Q: What does r2SCAN meta-GGA give for Ga replacing In next to the In vacancy in bixbyite indium oxide (Ia-3) (in its lowest form at each charge) (remark: its two charges lie on unlike sites or axes; not checked against measurements)?
A: The (-/3-) charge transition level above the VBM is 1.46 eV, the pressure derivative of the (-1/-3) level position above the valence-band maximum is 28 meV/GPa and the shift per unit pressure of the (-1/-3) trap depth measured from the conduction band edge, EC − ET is 6 meV/GPa.

Q: What does ωB97M-V/SMD//B3LYP-D4 give for neutral hydrolysis of the Si–O bond in SiF3-OPO(OH)2 (a cluster model of phosphosilicate glass) in aqueous solution (3 further explicit waters, in pure water, associative path) (remark: this method missed its lab check)?
A: The ΔE‡_elec(gas) contribution to ΔG‡ (25 °C) is 5.4 kJ/mol, the continuum solvation contribution to the Gibbs energy of activation at 25 °C is 12.3 kJ/mol, the ΔZPE‡ at 25 °C is 0.5 kJ/mol, the thermal correction to ΔH‡ at 25 °C (ZPE not included) is -2.1 kJ/mol and the -TΔS term in the Gibbs free energy barrier at 25 °C is 4.8 kJ/mol.

Q: What does HSE06 on r2SCAN geometries give for an O atom (bonded to 3 In and 1 Zn; 3.81 Å from the defect) at an O vacancy holding two H (charge 0; as two H on metals; the missing O was bonded to 4 In; nearest metals In at 1.7 Å, In at 2.4 Å, In at 2.4 Å, In at 2.8 Å and Zn at 3.7 Å) in amorphous indium-zinc oxide (2:1 In:Zn) (remark: such values missed their lab check; a learned potential made the glass; includes a lasting rearrangement of the glass)?
A: The ¹⁷O C_Q is 2.21 MHz.

Q: What does r2SCAN molecular dynamics give for the recoil ejection of SiF2(OH) from the surface of α-cristobalite SiO2(101) with 4.9 F per nm², after adding 3.7 HF per nm² (kick along the outward normal to the group SiF2(OH) as a whole, which has 1 Si-O bond to the surface and whose Si lies 1.03 Å below the highest atom, 1.63 nm² cell at 0 K, one trajectory after a recoil of 13.49 eV)?
A: The perpendicular kinetic energy E⊥ of SiF2(OH) at 124.43 fs is 0.86 eV.

Q: What does rev-vdW-DF2 give for the surface reaction Ni(CH2CHCH2)(ads) → Ni(CH2CHCH)(ads) + H(ads) on Al/Ni-terminated NiAl(110) initially covered with Al(CH3) at 6.4 per nm² (0.94 nm² cell) (remark: this method missed its lab check on clean surfaces' barriers; the layer rearranges into a higher form than its reference, and a lower one may exist; it binds differently on the clean surface)?
A: The transition-state energy relative to that on the clean surface, both referenced to the gas phase is 0.17 eV.

Q: What does RPBE//r2SCAN+rVV10 give for the etch step (*C)2CH2 + H(g) → (*C)CH3 + *C• (H• breaking the C-C back bond; once the site has reacted with 1 H2) on diamond(111), with one H on each top C atom (0.88 nm² cell) (remark: r2SCAN+rVV10 missed its lab check on barriers; semilocal DFT tends to lower or remove radicals' barriers)?
A: The intrinsic barrier from the adsorbed state is 0.95 eV, the energy of the transition state relative to the isolated reactants is 1.00 eV and the max_(i<j) (Ej − Ei) along the reaction path is 1.00 eV.

Task: estimate the r2SCAN meta-GGA result for an O atom (bonded to 3 Ga and 1 Zn at 1.90 to 2.24 Å) in amorphous Ga-Zn oxide (Ga:Zn = 2:1) (defect-free, quenched sample 3) (remark: such values missed their lab check; a learned potential made the glass).
Answer: ¹⁷O C_Q 3.68 MHz and electric-field-gradient (EFG) asymmetry η 0.27

Q: What does ωB97M-V//ωB97X-D3(BJ) give for the reactant complex (RC) of the protolysis W(OH)Br4(g) + H2O(g) → W(OH)2Br3(g) + HBr(g) (doublet) (remark: not checked against measurements; strong spin-orbit coupling is left out)?
A: The ΔH_298 with respect to the isolated reactants is -72.6 kJ/mol.

Task: estimate the r2SCAN on HSE06 geometries result for Pd replacing Zn in ZnO (zinc oxide) (charge 0, spin 1, about Cs symmetry, nucleus: Pd with 4 O at 2.12 to 2.14 Å, part of the defect and with the most spin).
Answer: Voronoi spin population of the atom 1.323 electrons

Task: estimate the rev-vdW-DF2//r2SCAN+rVV10 result for the reaction Ga(CH3)3(g) → Ga(CH3)2* + CH3* (dissociative adsorption; Ga(CH3)2 goes to the Ge rest atom and CH3 to the Ge adatom) at an adatom and the nearest rest atom (bare Ge and bare Ge) on clean Ge(111)-2×2 with adatoms (1.66 nm² cell) (remark: not checked against measurements).
Answer: reactant adsorption energy (negative if bound) -0.68 eV and reaction energy from separated reactants to product -1.10 eV

Q: What does HSE06 on r2SCAN+rVV10 geometries give for Ruddlesden-Popper Ca4Ti3O10 ((001) film at 0% biaxial strain, space group P21/c) (remark: not checked against measurements; the Ruddlesden-Popper cell can't hold tilts that may lower it)?
A: The calculated band gap Eg is 4.0 eV.

Q: What does r2SCAN meta-GGA give for an O atom (bonded to 2 In and 1 Zn; 2.70 Å from the defect) at an O vacancy holding two H (charge 0; as two H on metals; the missing O was bonded to 2 In and 2 Zn; nearest metals Zn at 2.0 Å, In at 2.1 Å, Zn at 2.5 Å, In at 2.7 Å and In at 3.4 Å) in amorphous In-Zn oxide (In:Zn = 1:1) (remark: not checked against measurements; a learned potential made the glass; the structure isn't a minimum in HSE06; with the core hole its sign may differ)?
A: The initial-state chemical shift of the O 1s binding energy from its mean in the defect-free film is -0.52 eV and the O 1s BE shift (initial state only, same atom, defective minus pristine) is -0.16 eV.

Task: estimate the harmonic transition-state theory on r2SCAN+rVV10//rev-vdW-DF2 result for the bond-breaking step (CH3)2NNH2* → CH3N(CH2)NH2* + H* on bromine-precovered molybdenum (110), 5.3 Br nm⁻² (1.12 nm² cell) (remark: the same calculation in rev-vdW-DF2 missed its lab check on clean surfaces' barriers; may be too fast, as any rise to the separated fragments isn't counted).
Answer: decadic logarithm of the forward rate coefficient in s⁻¹ at 200 °C 8.6, decadic logarithm of the forward rate coefficient in s⁻¹ at 300 °C 9.3 and decadic logarithm of the forward rate coefficient in s⁻¹ at 400 °C 9.8

Q: What does ωB97M-V//r2SCAN+rVV10 give for the reaction Li* + F* + CF3COOH(g) → Li vacancy + Li(CF3COO)(g) + HF(g) at a top Li atom (originally bonded to 5 F) on LiF(100) (1.18 nm² cell) (remark: r2SCAN+rVV10 missed its lab check on which materials etch)?
A: The net reaction energy per atom removed is 3.45 eV.

Task: estimate the DD-r2SCAN result for Ca replacing Y next to F replacing O in cubic yttrium oxide (Ia-3) (in its lowest form at each charge) (remark: the supercell may bias an open shell's anisotropy; not checked against measurements).
Answer: minimum dE_f/dε over defect orientations for biaxial tensile strain in the (001) plane, q = -1, EF at the VBM -54 meV/%, maximum dE_f/dε over defect orientations for biaxial tensile strain in the (001) plane, q = -1, EF at the VBM -41 meV/%, minimum ∂E_form/∂ε over orientations, uniaxial tension along [110] with lateral relaxation, charge state -1, Fermi level at Ev -31 meV/% and upper limit over orientations of the formation energy vs. tensile strain slope, uniaxial stress along [110], charge -1, Fermi energy at the valence band edge -9 meV/%

Q: What does HSE06 ΔSCF on r2SCAN geometries give for a hydroxyl's O at an O vacancy holding two H (charge +2) in amorphous InGaZnO_x (In/Ga/Zn molar ratio 1/3/2) (remark: a learned potential made the glass; some sites include a lasting rearrangement of the glass)?
A: The O 1s ΔBE spread (1σ over 8 sites) is 0.58 eV.

Q: What does rev-vdW-DF2 give for SiH2CH3 adsorbed on the Si-terminated Mo3Si(110) surface pre-covered by 17.7 F nm⁻² (1.35 nm² cell) (remark: this method missed its lab check on clean surfaces; the surface itself rearranges; the layer rearranges into a higher form than its reference, and a lower one may exist; an adsorbed state may be short-lived)?
A: The formation energy referenced to gas-phase CH4, SiH4 and H2 is 1.47 eV and the ΔΔE_ads vs. clean surface (positive = weaker binding) is 2.55 eV.

Q: What does r2SCAN on r2SCAN+rVV10 geometries give for an O atom (in C8H19HfO3; bonded to C and Hf) of the adsorbed product of the step O-Hf(OtBu)3* + H2O → O-Hf(OH)(OtBu)2* + tBuOH (earlier: Hf(OtBu)4 binds at O-H and loses OtBu as tBuOH) on hydroxylated monoclinic HfO2(-111) surface (2.3 terminal OH/nm², 2.3 bridging OH/nm²) (coverage 0.76 per nm²) (remark: the product may have lower forms)?
A: The net Bader charge of the oxygen atom in the ground state is -1.24 e, the Bader charge on O in the core-hole state, including the charge of the hole is -0.72 e and the adsorbate Bader electron gain in the core-hole state (overstates charge transfer) is 0.20.

Q: What does PBEsol at r2SCAN's lattice give for Mn replacing Ga next to P replacing N in GaN (gallium nitride) (charge +1, Cs but nearly C3v symmetry, local vibrational mode: the highest of 3, mainly a stretch of Mn-P, in a phonon gap) (remark: its lab check passed, but had no case like this)?
A: The harmonic vibrational wavenumber is 449 cm-1.

Q: What does r2SCAN meta-GGA give for an O atom (bonded to 2 In and 1 Zn; 3.97 Å from the defect) at interstitial H (charge -1; as H on metal; nearest metals In at 1.8 Å, In at 1.9 Å, In at 2.1 Å, Zn at 3.1 Å and In at 3.4 Å) in amorphous In-Zn oxide (In:Zn = 5:1) (remark: such values missed their lab check; a learned potential made the glass; the structure isn't a minimum in HSE06; usually not the lowest form at this charge)?
A: The ¹⁷O C_Q is 5.15 MHz and the electric-field-gradient (EFG) asymmetry η is 0.57.

Q: What does r2SCAN on HSE06 geometries give for N replacing O next to Zr replacing Al in alpha-alumina (charge -1, spin 1/2, about C1 symmetry, nucleus: Al with 6 O at 1.81 to 1.99 Å, 3.58 Å from the atom with the most spin) (remark: the isotropic part lacks core polarization)?
A: The ²⁷Al isotropic hyperfine coupling constant is 16.9 MHz and the axial part b of the aluminum-27 hyperfine interaction (A∥ = A_iso + 2b) is 0.78 MHz.

Task: estimate the r2SCAN meta-GGA result for dissolved Pt in TiB2 (P6/mmm) (rich limits set by the pure elements or spontaneous vacancies, ignoring other compounds) (remark: this method missed its lab check; may not be converged with the cell's size; this route is in doubt).
Answer: equilibrium Ea for Ti-vacancy-assisted diffusion from the ground-state site, Ti-rich 12.09 eV and activation energy for Ti-vacancy-mediated diffusion at equilibrium under B-rich conditions, referenced to the most stable site 6.41 eV

Q: What does PBEsol ΔSCF on r2SCAN+rVV10 geometries give for a surface N atom (bonded to 3 Ti, and to Ta of the adsorbate; 0.2 Å above the adsorbate-free surface's top heavy atom) beside the adsorbed product of the step N-H* + Ta(NMe2)5 → N-Ta(NMe2)4* + HNMe2 on NH/TiN(111) (1 ML, bulk-continuation N sites) (coverage 1.08 per nm²) (remark: its lab check passed, but had no case like this; an idealized termination; the product may have lower forms)?
A: The EB(N 1s) (EF = 0, calibrated to one experimental line) is 396.64 eV and the EB(N 1s) − EB(substrate N 1s) is -0.79 eV.

Q: What does transition-state theory on r2SCAN+rVV10 give for one Ag adatom on strained Cu(100) (εxx = εyy = +3%) (remark: not checked against measurements)?
A: The rate constant k_hop(25 °C) per path, easiest direction is 16000 s⁻¹, the rate constant k_hop(100 °C) per path, easiest direction is 700000 s⁻¹, the rate constant k_hop(250 °C) per path, easiest direction is 5.3e+07 s⁻¹ and the rate constant k_hop(400 °C) per path, easiest direction is 5.8e+08 s⁻¹.

Q: What does ωB97M-V//ωB97X-D3(BJ) give for the protonolysis reaction MoOF4(g) + H2O2(g) → MoO(OOH)F3(g) + HF(g) (remark: this method missed its lab check on activation energies)?
A: The activation enthalpy ΔH‡ at 298 K for the singlet pathway from isolated reactants is 30.2 kJ/mol.

Q: What does r2SCAN on r2SCAN+rVV10 geometries give for a C atom (in CH2O; bonded to 2 H and O, and to Co of the surface) of the adsorbed product of the step OMe* → H2C=O* + H* (earlier: OMe is adsorbed alone) on pristine cobalt (0001) substrate (coverage 1.19 per nm²) (remark: the product may have lower forms)?
A: The net Bader charge of the carbon atom in the ground state is 0.37 e, the Bader charge on C in the core-hole state, including the charge of the hole is -0.55 e and the adsorbate Bader electron gain in the core-hole state (overstates charge transfer) is 0.89.

Q: What does DFT (PBEsol) give for vacancies created by randomly removing Cu atoms in trigonal Cu2Al3 (P-3m1) (6.0 per 100 lattice sites, or 15% of the Cu sites)?
A: The smallest nearest-neighbour separation between copper atoms is 2.60 Å, the shortest Cu–Al distance is 2.41 Å and the smallest nearest-neighbour separation between aluminum atoms is 2.59 Å.

Task: estimate the DFT-LDA result for a bilayer of GaSe-type GaInS2 (S-In-Ga-S from the bottom) on ZrS2 in AbC CbbC stacking (sites lettered from the bottom, anions in capitals, strained to a common lattice) (remark: not checked against measurements).
Answer: energy relative to AbC AccA stacking 61.53 meV per unit cell, interlayer gap Δz between the interfacial atomic planes 3.412 Å and electrostatic potential step Δφ across the slab (vacuum above minus below) 555.6 mV

Q: What does binary-encounter-Bethe (BEB) theory on G0W0 levels//ωB97X-D3(BJ) give for gaseous BCl2(acac) (name: (acetylacetonato)dichloroborane) (remark: not checked against measurements)?
A: The Maxwellian electron-impact ionization rate coefficient at Te = 2 eV is 4.8e-16 m³/s, the Maxwellian electron-impact ionization rate coefficient at Te = 3 eV is 4.2e-15 m³/s, the Maxwellian electron-impact ionization rate coefficient at Te = 5 eV is 2.9e-14 m³/s and the Maxwellian electron-impact ionization rate coefficient at Te = 10 eV is 1.6e-13 m³/s.

Task: estimate the ωB97M-V//r2SCAN+rVV10 result for the ligand transfer F* + AlCl2(CH3) → Cl* + AlFCl(CH3), which hands Cl to a top Ga atom (originally bonded to 3 F and 2 O) on fluorinated β-Ga2O3(010), with 11.6 F per nm² (1.37 nm² cell) (remark: not checked against measurements; the surface is metastable, as it has a lower form).
Answer: energy of the most stable bound configuration located relative to reactants at infinite separation -3.22 eV and E(separated products) − E(most strongly bound state found) 2.59 eV

Task: estimate the r2SCAN meta-GGA result for mode I cleavage on (110) in cubic VC (vanadium carbide) (Fm-3m) (cut between atomic planes 1.47 Å apart, with V and C outermost on both sides) (remark: r2SCAN probably overstates the clean faces' magnetism).
Answer: maximum local magnetic moment at large rigid separation 1.04 μB

Task: estimate the HSE06 + transition-state theory with a kT/h prefactor result for an Si2=N• dangling bond near the Si4O5N2/Si(001) interface (3.7 Å into the amorphous Si4O5N2 from interface 2, total charge +1, reaction: N-H → bare N + H on a nearby anion) (remark: one path at one site in one model; the products have a lower arrangement; a carrier stays in the bands, so the reacting atoms have another charge; not checked against measurements).
Answer: zero-point-corrected log10 of the reverse reaction rate in s⁻¹ at 125 °C 9.6 and zero-point-corrected log10 of the reverse reaction rate in s⁻¹ at 400 °C 11.2